Simulation summary

CaAgP [No. 189] | r2SCAN | total magnetic moment per atom: 0.00 μ_B/atom
LiMn₂N₂ [No. 139] | r2SCAN | total magnetic moment per atom: 0.00 μ_B/atom